Computed values

r2SCAN+rVV10 gives F_i^{×} in YScO3 (yttrium scandate) (space group R-3) (40-atom supercell) a net spin magnetic moment per cell of 1 μ_B and a largest on-site spin moment of 0.696 μ_B.
vdW-DF3-opt2 gives the (110) surface of SrCaHgP2 (space group Cmc21) (12.3 Å film) an E_vac − E_CBM of 2.7 eV.
r2SCAN+SOC predicts that Bi_Sn in HfTaSn2S8 (space group C2/m) (1 out of 4) (remark: doubtful: it includes the strain energy of another functional's geometry) has a substitutional energy of 1.8 eV.
r2SCAN gives Va_Cu^{×} in RuCo2Cu (space group P4/mmm) (32-atom supercell) a density of electronic states g(E) within roughly 0.4 eV on either side of the Fermi level of 0.559 states/eV per atom, an electron spin polarization in an energy window around E_F of -23.48 %, a net spin magnetic moment per cell of 46.66 μ_B and a largest on-site spin moment of 2.161 μ_B.
PBEsol predicts that the (11-20) surface of MgYPd4Sn2 (space group R-3m) (6.9 Å film) has a surface energy of 1.1 J/m².
PET-OMat-S (machine-learned potential) gives a (110)-oriented surface of Pt3Sn2 (space group Pnma) (8.9 Å thin film) a surface energy of 0.9 J/m².
SevenNet-l3i5+D3(BJ) (machine-learned potential) predicts that Th3ZrN4I4 (space group I4mm) has a G_Hill of 19.24 GPa, a Young's modulus (Voigt–Reuss–Hill average) of 48.82 GPa, a largest normal-mode wavenumber at the simulation cell's Brillouin-zone center of 675.7 cm-1 and an isotropic Poisson ratio (VRH) of 0.269.
HSE06 gives Te_Ta in Ta2O5 (tantalum pentoxide) (space group Cmmm) (x_Te = 12.5%) (remark: doubtful) a net spin magnetic moment per cell of 0.000 μ_B and a largest on-site spin moment of 0.000 μ_B.
HSE06 gives a (11-20)-oriented surface of ordered W0.25Mo0.75Ru (space group P-6m2) (5.5 Å thin film) a vacuum work function of 4.4 eV.
PBEsol gives Cu4Hg2Si2S4TeSe3 (space group P1) a ΔE_mix vs. C2 Cu2HgSiS2Se2 and C2 Cu2HgSiS2Te2 of 5.825 meV atom⁻¹.
PBEsol gives a (110)-oriented surface of TaMo10 (space group C2/m) (12.4 Å thin film) a theoretical E_g of 0.0 eV.
r2SCAN predicts that Sn2Se3 (tin sesquiselenide) (space group R-3c) has a density of electronic states g(E) within roughly 0.2 eV on either side of the Fermi level of 0.579 states/eV per atom.
r2SCAN gives SrCaPb (space group Pnma) a theoretical maximum bandgap in the neighbourhood of the Fermi energy of 0.595 eV and a theoretical HOMO-LUMO energy gap ΔE_HL of 0.595 eV.
PBEsol gives NaLi3O4 (space group C2/m) a ΔH_f of -1.4 eV/atom.
vdW-DF3-opt1 gives a (11-20)-oriented surface of BaCaCu2Si2 (space group P-3m1) (6.1 Å thin film) (remark: doubtful: it includes the strain energy of another functional's geometry) a surface energy of 1.1 J/m².
PBEsol gives P substituting for S (site 2 of 2) in Zn3S2Se (space group P-4m2) (1 in 16) a substitutional energy of 2.4 eV.